{"compound": "Ta substituting for Sc at the Σ3 (112)[1-10] symmetric tilt grain boundary in L1_2 Al3Sc", "system": "Sc substitutional site, 3.5 Å off the boundary plane, 1 solute/1.64 nm²", "method": "r2SCAN", "remark": "not checked against measurements", "solute segregation energy, referenced to a substitutional site in bulk Al3Sc (negative values favour segregation) [eV]": -0.38}
{"compound": "bond-breaking step CH3CH2I* → CH3CHI* + hydrogen adatom on iridium (111) with a preadsorbed CH2CHCH2 density of 2.9 nm⁻²", "system": "supercell area of 1.03 nm²", "method": "harmonic transition-state theory on RPBE//rev-vdW-DF2", "remark": "the layer rearranges into a higher form than its reference, and a lower one may exist; any barrier to entering the layer is left out", "log10 of the probability of reaction per impinging gas molecule at 300 °C, provided the layer does not block it": -23.0}
{"compound": "interstitial chlorine near the interface between amorphous HfO2 and the underlying amorphous InGaZn4O7", "system": "3.2 Å into the amorphous InGaZn4O7 from interface 2, bonded to 3 Hf + 1 In + 1 Zn at charge +3, bonded to 2 Zn at charge -1", "method": "HSE06", "remark": "one site in one model; the glass itself may hold the carrier; includes a wider rearrangement of the stack; involves a charge at which the stack's own anions bond to each other; not converged with the cell's size; its depth differs with its charge; this method missed its lab check", "(+3/+2) charge transition level above the a-InGaZn4O7 VBM [eV]": 0.51, "EC − Et (+3/+2, a-InGaZn4O7) [eV]": 1.96, "(+3/+2) charge transition level above the a-HfO2 VBM [eV]": 0.54, "EC − Et (+3/+2, a-HfO2) [eV]": 5.02, "(+2/+1) charge transition level above the a-InGaZn4O7 VBM [eV]": 0.84, "EC − Et (+2/+1, a-InGaZn4O7) [eV]": 1.63}
{"compound": "gaseous SiH2(NHtBu)", "system": "name: (tert-butylamido)dihydridosilicon", "method": "binary-encounter-Bethe (BEB) theory on G0W0 levels//ωB97X-D3(BJ)", "remark": "not checked against measurements", "total electron-impact ionization cross section Q_ion(8 eV) [Å²]": 0.102, "total electron-impact ionization cross section Q_ion(10 eV) [Å²]": 0.472, "total electron-impact ionization cross section Q_ion(12 eV) [Å²]": 1.02, "total electron-impact ionization cross section Q_ion(15 eV) [Å²]": 2.92, "total electron-impact ionization cross section Q_ion(20 eV) [Å²]": 7.15, "total electron-impact ionization cross section Q_ion(30 eV) [Å²]": 13.2}